DFT results

According to optB86b-vdW, an antiparallel bilayer of H-WTe2 on ZrS2 in AbC AcA stacking (stacking listed bottom to top, anions in uppercase, layers strained to a common in-plane lattice constant) (remark: not checked against measurements; rough, as the gap is nearly or fully closed) has a VBM relative to the vacuum level above of -4.929 eV and a CBM energy referenced to the top-surface vacuum level of -5.016 eV.

According to HSE06 on r2SCAN+rVV10 geometries, a 3R-like WSi₂N₄ homobilayer with the stacking sequence AbBcBbA BcCaCcB (under +2% biaxial strain, stacking listed bottom to top, anions in uppercase) (remark: not checked against measurements) has a valence band edge E_v at the zone centre relative to the vacuum above the top surface of -5.182 eV, a VBM weight on layer 1 from the bottom of 96 %, a VBM weight on layer 2 from the bottom of 4 %, a CB edge position (K point) vs. top vacuum level of -3.162 eV, a projected weight of the lowest-energy conduction band state on layer 1 from the bottom of 0.00 % and a projected weight of the lowest-energy conduction band state on layer 2 from the bottom of 100 %.

According to rev-vdW-DF2 with spin-orbit coupling, a ZrS₂-supported SnSSe layer (S-Sn-Se upward) in AbC AcB registry (stacking listed bottom to top, anions in uppercase, layers strained to a common in-plane lattice constant) (remark: not checked against measurements) has a valence band edge E_v at the zone centre relative to the vacuum above the top surface of -5.869 eV, a VBM weight on layer 1 from the bottom of 0.00 %, a VBM weight on layer 2 from the bottom of 100 %, a conduction band minimum at M relative to the top vacuum level of -5.249 eV, a projected weight of the lowest-energy conduction band state on layer 1 from the bottom of 3 % and a projected weight of the lowest-energy conduction band state on layer 2 from the bottom of 97 %.

At the LDA level, a bilayer of SnSSe (Se-Sn-S from the bottom) on SnSSe (S-Sn-Se from the bottom) in AbC AbC stacking (stacking written from the bottom layer up, anion sites capitalized) (remark: not checked against measurements) shows a VBM relative to the vacuum level above of -6.362 eV and a CBM energy referenced to the top-surface vacuum level of -5.631 eV.